First-principles data

With PBE0-D3(BJ)//ωB97X-D3(BJ), we obtain for the gas-phase dissociative ionization e⁻ + SbH2(iPr) → SbH2⁺ + iPr + 2 e⁻ (remark: not checked against measurements) a thermochemical threshold energy at 0 K of 10.77 eV.
Calculations on the reaction of H$_{2}$O$_{2}$ with TaO(OH)$_{2}$–OTaO(OH)$_{2}$ (model compound for Ta$_{2}$O$_{5}$) in water that cleaves the Ta–O linkage but not the reagent's O–O bond (3 additional explicit waters, etchant concentration 1 mol/L, via initial coordination of the entering group to the metal) with r2SCAN-D4/SMD//B3LYP-D4 (remark: this method missed its lab check; the change with temperature is unreliable; the metal has fewer neighbors than in many solids, so may react far more easily than its film; the metal may hold too few waters; ωB97M-V's barriers on metals are below measured ones; forms with a further bridge, which can be much lower, were left out) yield a log10 of the Eyring rate per bond in s⁻¹ (80 °C, 1 mol/L of etchant) of 4.0.